We ran DFT-r2SCAN on VCr (space group Imma) (remark: The state that began with all its spins parallel has lost its moments, and lies 9.5 meV per spin above this order in r2SCAN, which is far less than parallel spins do in the model. So its spins don't follow the model, and none of these values can be relied on) and found that its maximum spin wave speed c_max is 91 km/s.